First-principles data

Crystal; Symmetry; Case; Theory; Remark; Result
GaAlAs2 (P-4m2) with Si on 12.5% of the Ga sites (1.4×10²¹ cm⁻³); -; ordered alloy, periodic array of neutral dopants, at the undoped r2SCAN lattice; r²SCAN; "not checked against measurements; rough, as the carriers share unlike valleys"; "mean stress-free linear lattice strain -0.038 %; stress-free strain along c -0.057 %; fractional change in lattice spacing normal to c if the supercell were relaxed -0.029 %; dopant lattice expansion coefficient β = (Δa/a)/N -0.28 Å^3; computed strain-only band gap change ΔEg on doping 0.004 eV"
amorphous In-Ga-O with In:Ga = 3:1; -; "O vacancy holding one H (charge 0; as H on metal; the missing O was bonded to 2 In and 1 Ga; nearest metals In at 2.0 Å, Ga at 2.2 Å, Ga at 2.9 Å, In at 3.3 Å and In at 3.6 Å)"; HSE06; "not checked against measurements; a learned potential made the glass; it may ionize in a larger cell"; energy with respect to the mean of the two adjacent charge states (positive means this state is never stable) 0.85 eV
[Hf(C2H5NO2)(OH)2(H2O)3]2+ = [Hf(C2H4NO2)(OH)2(H2O)3]+ + H+ (aqueous); -; ligand, in any protonation state: glycinate; DLPNO-CCSD(T)/CBS//B3LYP-D4 plus ωB97M-V/SMD solvation with no outer waters and a literature proton hydration energy; "the same calculation in ωB97M-V/SMD missed its lab check; the method's mean absolute error on like measurements is 4.4 log units"; ionisation constant pKa at 25 °C 1.0
amorphous indium gallium zinc oxide with an atomic ratio of In:Ga:Zn = 2:1:3; -; "O atom (bonded to 3 In and 1 Ga; to 2 In and 1 Ga without the defect; 3.64 Å from the defect) at an O vacancy with one H 3.6 Å away (charge -1; as H on metal; the missing O was bonded to 1 In, 2 Ga and 1 Zn; the metals nearest to the vacant site are Ga at 1.3 Å, In at 1.7 Å, Zn at 2.7 Å, Ga at 3.1 Å and Zn at 3.3 Å)"; r²SCAN; "not checked against measurements; a learned potential made the glass; metals trap two of the electrons, and in HSE06 such forms are almost never as stable as charge +1; without the cell's charged background, about 0.2 eV higher per unit of positive charge; with the core hole its sign may differ"; "O 1s binding energy shift in the initial-state approximation, relative to the O mean in the pristine film -0.68 eV; O 1s binding energy shift without final-state effects, relative to the same atom in the absence of the defect -0.06 eV"
aqueous cleavage of the Si-P bond of SiF3-PH2 (a cluster model of phosphorus-doped silicon) by HF; -; with 3 extra explicit water molecules and 1 M etchant, via an associative route; r2SCAN-D4/SMD//B3LYP-D4; this method missed its lab check; "ΔGRC relative to isolated reactants (T = 25 °C) 33.3 kJ mol⁻¹; ΔG‡(TS1) relative to separated reactants (Si–F formation + 2 H transfers, 25 °C) 29.0 kJ mol⁻¹; Gibbs free energy of the first intermediate (adduct) relative to the separated reactants at 25 °C 1.1 kJ mol⁻¹; G_rel of the 2nd TS (2 H transfers, T = 25 °C, zero at isolated reactants) 20.0 kJ mol⁻¹; ΔG(IM2) relative to isolated reactants (adduct, T = 25 °C) -22.5 kJ mol⁻¹; free energy of the Si–O bond-forming transition state TS3 relative to the isolated reactants at 25 °C -13.5 kJ mol⁻¹"
(111)-oriented bixbyite In2O3 with a clean surface; -; reaction InCl3(THF)* + THF(g) → InCl3(THF)2* at a top In atom (originally bonded to 5 O), lateral cell area of 1.78 nm²; ωB97M-V//r2SCAN+rVV10; "not checked against measurements; a state may be metastable"; energy of reaction for ligand uptake -0.94 eV
β-Si3N4(10-10) surface bearing 4.5 NH2 and 4.5 NH per nm², with 3.0 HCl per nm² adsorbed; -; reaction HCl(g) → HCl(surface, split or whole), lateral cell area of 1.32 nm²; HSE06//r2SCAN+rVV10; not checked against measurements; "mean reaction energy between zero coverage and this coverage -1.06 eV; coverage-averaged reaction energy, 1.5 nm⁻² → this coverage -0.93 eV"
Ga_Al near the Al2O3/GaN(0001) interface; -; amorphous Al2O3 on GaN(000-1) (N face), interface no. 2, 4.9 Å from the interface into the Al2O3, site with 5 O nearest neighbours; TASK; "one site in one model; includes a wider rearrangement of the stack; not converged with the cell's size; the same calculation in HSE06 missed its lab check"; effective Hubbard correlation energy U of the defect at charge -1 -1.69 eV
amorphous In-Zn-O with In:Zn = 2:1; -; "In atom (with a share of the trapped electrons; neighbours O at 2.02, 2.06, 2.13 and 2.14 Å; nearest metal In at 3.05 Å; 3.73 Å from the defect) at an O vacancy (charge 0; the missing O was bonded to 3 In and 1 Zn; nearest metals In at 1.6 Å, Zn at 1.8 Å, In at 2.0 Å, In at 2.9 Å and In at 3.7 Å)"; HSE06 on r2SCAN geometries; "such values missed their lab check, which had only other elements; a learned potential made the glass; includes a lasting rearrangement of the glass"; "quadrupole coupling constant C_Q of ¹¹⁵In -305 MHz; asymmetry parameter of the nuclear quadrupole interaction 0.79"
rhombohedral YOF; -; Ni at the Y position (Ni_Y), chemical potentials referenced to the elemental phases; HSE06; "a hybrid suits this metal reservoir poorly; not checked against measurements"; formation energy at the VBM for charge state -2 15.21 eV
gamma-InSe; #160; Te at the Se position (Te_Se), substitutional 3a site bonded to 3 In, mean bond length at the site 2.65 Å, atoms exchanged with the pure elemental phases; r2SCAN+rVV10 with HSE06 band edges; not checked against measurements; "defect formation energy at mid-gap 0.52 eV; lowest-formation-energy charge state at midgap 0.00 e"
Ni2Al3; #164; Fe at the Ni position (Fe_Ni); optB86b-vdW on r2SCAN geometries; not checked against measurements; Fe impurity formation energy, referenced to bulk Fe and bulk Ni 1.08 eV